Calculated properties

rutile GeO2 [P42/mnm], vacancy of Ge next to interstitial H
functional: PBE0
remark: the host may rearrange around v_Ge–H_i(+1); v_Ge–H_i can rearrange into a lower defect; v_Ge(0) can rearrange into a lower defect; the host may rearrange around v_Ge(0); v_Ge can rearrange into a lower defect
E$_b$ ((v$_\text{Ge}$-H$_\text{i}$)$^{•}$ formed from v$_\text{Ge}^{×}$ + H$_\text{i}^{•}$, isolated defects minus complex): 1.77 eV

ferroelectric orthorhombic HfO$_2$, fluorine atom occupying an oxygen lattice site adjacent to a lanthanum atom occupying a hafnium lattice site
functional: PBE0
E$_b$ ((F$_\text{O}$-La$_\text{Hf}$)$^{•}$ formed from F$_\text{O}^{•}$ + La$_\text{Hf}^{×}$, isolated defects minus complex): 0.23 eV
E$_b$ ((F$_\text{O}$-La$_\text{Hf}$)$^{×}$ formed from F$_\text{O}^{•}$ + La$_\text{Hf}$′, isolated defects minus complex): 0.38 eV
E$_b$ ((F$_\text{O}$-La$_\text{Hf}$)′′ formed from F$_\text{O}$′ + La$_\text{Hf}$′, isolated defects minus complex): 0.35 eV

cassiterite (SnO$_2$), gallium atom occupying a tin lattice site adjacent to a zinc atom occupying a tin lattice site
functional: r2SCAN meta-GGA
E$_b$ ((Ga$_\text{Sn}$-Zn$_\text{Sn}$)′′ formed from Ga$_\text{Sn}$′ + Zn$_\text{Sn}$′, isolated defects minus complex): -0.16 eV
E$_b$ ((Ga$_\text{Sn}$-Zn$_\text{Sn}$)′′′ formed from Ga$_\text{Sn}$′ + Zn$_\text{Sn}$′′, isolated defects minus complex): -0.72 eV

HfSiO$_4$ [I4$_1$/amd, No. 141], silicon vacancy defect adjacent to an interstitial hydrogen atom
functional: HSE06 hybrid DFT
remark: v_Si(-4) may not be converged; v_Si can rearrange into a lower defect
E$_b$ ((v$_\text{Si}$-H$_\text{i}$)′′′ formed from v$_\text{Si}$′′′′ + H$_\text{i}^{•}$, isolated defects minus complex): 3.83 eV

monoclinic ZrO2 [P21/c], Sc on Zr's site next to interstitial F
functional: r2SCAN meta-GGA
remark: Sc_Zr–F_i(0) can rearrange into a lower defect; the host may rearrange around Sc_Zr–F_i(0); Sc_Zr–F_i can rearrange into a lower defect; the host may rearrange around F_i(0); F_i can rearrange into a lower defect
E$_b$ ((Sc$_\text{Zr}$-F$_\text{i}$)$^{×}$ formed from Sc$_\text{Zr}^{×}$ + F$_\text{i}^{×}$, isolated defects minus complex): 0.41 eV

bixbyite In$_2$O$_3$, fluorine atom occupying an oxygen lattice site adjacent to a gallium atom occupying an indium lattice site
functional: HSE06 hybrid DFT
E$_b$ (Fermi level at the host's own trapped hole's level, isolated defects minus complex): 0.05 eV
E$_b$ (E$_F$ at midgap, isolated defects minus complex): 0.17 eV
E$_b$ (E$_F$ at the CBM, isolated defects minus complex): 0.17 eV
E$_b$ (neutral pair from neutral constituents, isolated defects minus complex): 0.17 eV

4H-SiC, magnesium atom occupying a silicon lattice site adjacent to a nitrogen atom occupying a carbon lattice site
functional: HSE06 hybrid DFT
E$_b$ ((Mg$_\text{Si}$-N$_\text{C}$)$^{•}$ formed from Mg$_\text{Si}^{×}$ + N$_\text{C}^{•}$, isolated defects minus complex): 1.18 eV
E$_b$ ((Mg$_\text{Si}$-N$_\text{C}$)$^{×}$ formed from Mg$_\text{Si}$′ + N$_\text{C}^{•}$, isolated defects minus complex): 1.58 eV
E$_b$ ((Mg$_\text{Si}$-N$_\text{C}$)′ formed from Mg$_\text{Si}$′′ + N$_\text{C}^{•}$, isolated defects minus complex): 2.04 eV

wurtzite GaN, carbon atom occupying a gallium lattice site adjacent to a silicon atom occupying a gallium lattice site
functional: HSE06 hybrid DFT
E$_b$ ((C$_\text{Ga}$-Si$_\text{Ga}$)$^{••}$ formed from C$_\text{Ga}^{•}$ + Si$_\text{Ga}^{•}$, isolated defects minus complex): -0.04 eV
E$_b$ ((C$_\text{Ga}$-Si$_\text{Ga}$)$^{•}$ formed from C$_\text{Ga}^{•}$ + Si$_\text{Ga}^{•}$ + e⁻, isolated defects minus complex): 0.59 eV

cubic InP [F-43m, No. 216], carbon atom occupying a phosphorus lattice site adjacent to a magnesium atom occupying an indium lattice site
functional: HSE06 hybrid DFT
remark: the host may rearrange around C_P–Mg_In(+2)
E$_b$ ((C$_\text{P}$-Mg$_\text{In}$)$^{••}$ formed from C$_\text{P}$′ + Mg$_\text{In}$′ + 4 h⁺, isolated defects minus complex): 0.21 eV

tetragonal SnO, fluorine atom occupying an oxygen lattice site adjacent to a tin vacancy defect
functional: HSE06 hybrid DFT
E$_b$ (E$_F$ at the VBM, isolated defects minus complex): 0.85 eV
E$_b$ (E$_F$ at midgap, isolated defects minus complex): 0.85 eV
E$_b$ (E$_F$ at the CBM, isolated defects minus complex): 0.85 eV
E$_b$ (neutral pair from neutral constituents, isolated defects minus complex): 1.46 eV

wurtzite AlN, magnesium atom occupying an aluminum lattice site adjacent to a zinc atom occupying an aluminum lattice site
functional: HSE06 hybrid DFT
E$_b$ (E$_F$ at the VBM, isolated defects minus complex): 0.17 eV
E$_b$ (E$_F$ at midgap, isolated defects minus complex): -0.62 eV
E$_b$ (E$_F$ at the CBM, isolated defects minus complex): -0.62 eV
E$_b$ (neutral pair from neutral constituents, isolated defects minus complex): 0.13 eV

InGaZnO$_4$ [P2/m, No. 10], antisite zinc on the gallium sublattice adjacent to an oxygen vacancy defect, ordered alloy structure
functional: HSE06 hybrid DFT
E$_b$ (E$_F$ at the VBM, isolated defects minus complex): 0.38 eV
E$_b$ (E$_F$ at midgap, isolated defects minus complex): 1.04 eV
E$_b$ (E$_F$ at the CBM, isolated defects minus complex): 0.23 eV
E$_b$ (neutral pair from neutral constituents, isolated defects minus complex): 2.50 eV